Computed values

Task: estimate the optB86b-vdW on r2SCAN geometries result for dissolved Ni in tetragonal Al$_{3}$Ti (#139) (element-rich limits at μ$_{i}$ = μ$_{i}$(pure element) or where a vacancy formation energy reaches zero, other compounds neglected) (remark: the same calculation in r2SCAN missed its lab check; this route is in doubt).
Answer: equilibrium activation energy Q for diffusion via Al vacancies in the Ti-rich limit, measured from its lowest-energy site 2.89 eV and activation energy for Al-vacancy-mediated diffusion at equilibrium under Al-rich conditions, referenced to the most stable site 4.28 eV

Q: What does optB86b-vdW on r2SCAN geometries give for dissolved Mn in cubic ScAl$_{3}$ (#221) (element-rich limits at μ$_{i}$ = μ$_{i}$(pure element) or where a vacancy formation energy reaches zero, other compounds neglected) (remark: the same calculation in r2SCAN missed its lab check)?
A: The activation energy for Al-vacancy-mediated diffusion at equilibrium under Al-rich conditions, referenced to the most stable site is 3.19 eV and the equilibrium activation energy Q for diffusion via Al vacancies in the Sc-rich limit, measured from its lowest-energy site is 2.14 eV.

Q: What does DFT (r2SCAN) give for dissolved Au in NiAl (Pm-3m) (rich limits set by the pure elements or spontaneous vacancies, ignoring other compounds) (remark: this method missed its lab check)?
A: The equilibrium activation energy Q for diffusion via Al vacancies in the Ni-rich limit, measured from its lowest-energy site is 3.26 eV and the activation energy for Al-vacancy-mediated diffusion at equilibrium under Al-rich conditions, referenced to the most stable site is 5.43 eV.

Q: What does RPBE on r2SCAN geometries give for dissolved Ru in tetragonal Al$_{2}$Cu (#140) (element-rich limits at μ$_{i}$ = μ$_{i}$(pure element) or where a vacancy formation energy reaches zero, other compounds neglected) (remark: the same calculation in r2SCAN missed its lab check; this route is in doubt)?
A: The equilibrium activation energy Q for diffusion via Al vacancies in the Cu-rich limit, measured from its lowest-energy site is 2.58 eV and the activation energy for Al-vacancy-mediated diffusion at equilibrium under Al-rich conditions, referenced to the most stable site is 3.48 eV.

Task: estimate the optB86b-vdW on r2SCAN geometries result for dissolved Sn in cubic AlRu (#221) (element-rich limits at μ$_{i}$ = μ$_{i}$(pure element) or where a vacancy formation energy reaches zero, other compounds neglected) (remark: the same calculation in r2SCAN missed its lab check; this route is in doubt).
Answer: equilibrium activation energy Q for diffusion via Al vacancies in the Ru-rich limit, measured from its lowest-energy site 5.27 eV and activation energy for Al-vacancy-mediated diffusion at equilibrium under Al-rich conditions, referenced to the most stable site 7.84 eV